First-principles data

Q: What does r2SCAN-D4//ωB97X-D3(BJ) give for the gas-phase dissociative ionization e⁻ + C4F10 → n-C3F7⁺ + CF3 + 2 e⁻ (parent molecule: decafluorobutane)?
A: The thermodynamic energy threshold E_thr at 0 K is 12.70 eV.

Task: estimate the r2SCAN meta-GGA result for the Ag-N pair (Ag on Cu's site and interstitial N) in Cu (space group Fm-3m) (108-site supercell) (remark: not checked against measurements).
Answer: binding energy of the lowest-energy configuration found (positive = attractive) 0.099 eV

Task: estimate the HSE06 (partly with r2SCAN force constants) + T-matrix and Boltzmann transport result for Zn at an interstitial site in silicon-I (+1 charge state with 1 unpaired e⁻, excluding scattering by free carriers) (remark: the same calculation in r2SCAN missed its lab check on dopants that give free carriers; leaves out scattering by the defect's spin or reorientation).
Answer: kL (300 K, defect conc. 1e17 cm⁻³) 173 W/mK, phonon thermal conductivity at 300 K and a defect density of 1 × 10¹⁸ cm⁻³ 167 W/mK, κph (T = 300 K, n_def = 1 × 10¹⁹ cm⁻³) 141 W/mK, lattice thermal conductivity κL (300 K, 1e20 defects/cm³) 81.1 W/mK and 300 K lattice thermal conductivity at a defect density of 1E21 cm-3 30.8 W/mK

Q: What does DD-r2SCAN give for an Y atom occupying a Si lattice site in β-silicon nitride (space group P63/m, hexagonal) (M_tot = 1 μ_B at q = -2, M_tot = 0 μ_B at q = -3, metastable state at q = -2) (remark: one charge is never the lowest (negative U); such barriers missed their lab check, and real ones can be far lower)?
A: The classical barrier to electron trapping by the defect in charge state -2, from configuration-coordinate curves is 0.08 eV, the ΔEb for e⁻ capture (Marcus), initial charge state -2 is 0.05 eV and the Marcus barrier height for hole trapping at the defect with charge -3 is 1.82 eV.

Task: estimate the HSE06 hybrid DFT result for Hf on Al's site in YAl3N4 (space group Cm) (an ordered alloy, on the 2a site with 4 N neighbours at a mean 1.95 Å, with the pure elements as reservoirs) (remark: a hybrid suits this metal reservoir poorly; not checked against measurements).
Answer: defect formation energy E^f for a mid-gap Fermi level -1.17 eV, ground-state defect charge for EF − EV = Eg/2 1 e, formation energy (charge +1, Fermi level at VBM) -3.04 eV and formation energy (charge 0, Fermi level at VBM) 0.62 eV

Q: What does r2SCAN meta-GGA give for La_Hf in the TiN(001)/m-HfO2(010)/TiN(001) stack with 7.5 excess O per nm² (interface #1, 3.0 Å from the electrode's outermost atomic layer, in the monoclinic phase of HfO2, CN = 7 (O), 9.4×10¹³/cm²) (remark: one site in one model; includes another atom's leaving its site)?
A: The number of electrons the electrode gains from the defect, from Bader analysis is -0.65, the La–O bond length, the shortest bond of the La atom is 2.29 angstrom and the Q_Bader(La) is 2.16 e.

Task: estimate the ωB97M-V//ωB97X-D3(BJ) result for gaseous FeS2 (name: iron disulfide) (remark: a ground state's spin is unsure; spin-contaminated).
Answer: ΔE_relax (cation, neutral geometry → rearranged cation geometry) -2.45 eV and E(anion//anion) − E(anion//neutral) -0.35 eV

Q: What does PBEsol ΔSCF on r2SCAN+rVV10 geometries give for a Si atom (in SiH3; bonded to 3 H, and to O of the surface) of the adsorbed product of the step O-H* + Si2H6 → O-SiH3* + SiH4 on hydroxylated α-Al2O3(0001), with 15.3 bridging OH per nm² (coverage 0.73 per nm²) (remark: not checked against measurements; the product may have lower forms)?
A: The Si 2p3/2 core-electron binding energy shift (ΔCEBE) relative to Si bound to 3 H and Si in an isolated Si2H6 molecule is -1.12 eV.

Q: What does LDA on r2SCAN+rVV10 geometries give for an MFM capacitor at 0 V (ferroelectric: tetragonal P4mm KNbO3 (001), both electrodes: Pd (001)) (16 cation planes thick, ending in NbO2 below and KO above, fcc Pd strained to fit the film, abrupt single-domain model, polarized toward the top interface) (remark: the same calculation in HSE06 missed its lab check; carriers spilled into the film in r2SCAN+rVV10, so barriers and fields reflect a pinned band edge, not the interface)?
A: The n-type SBH (polarization away from the interface) is -0.16 eV, the φBn at the interface where P points from the film into the electrode is 0.31 eV, the EF − EV at the interface that the polarisation points away from is 1.69 eV and the hole Schottky barrier height with polarization pointing toward the interface is 1.22 eV.

Task: estimate the RPBE//rev-vdW-DF2 result for the reaction Ru(C2H5)Cp(CO)2* → Ru(C2H5)Cp(CO)* + CO* on Ru(0001) precovered with 3.8 NH per nm² (supercell area of 1.59 nm²) (remark: the reactant is unbound in this method, so this means little).
Answer: activation barrier relative to the adsorbed reactant 0.32 eV

Task: estimate the RPBE result for vacancy-mediated Nb diffusion on the Ni sublattice in MnP-type nickel monosilicide (space group Pnma, orthorhombic) (path: the lowest for long-range travel along one line) (remark: not checked against measurements).
Answer: Em 1.72 eV

Task: estimate the HSE06 on r2SCAN geometries result for an O atom (bonded to 4 Zn; 3.63 Å from the defect) at interstitial H (charge -1; as H on metal; nearest metals Zn at 1.6 Å, Zn at 1.7 Å, Zn at 2.4 Å, Zn at 2.6 Å and Zn at 3.1 Å) in In-Zn-O in the amorphous phase (In:Zn at. ratio 1:5) (remark: such values missed their lab check; a learned potential made the glass; usually not the lowest form at this charge).
Answer: oxygen-17 quadrupolar coupling C_Q 1.48 MHz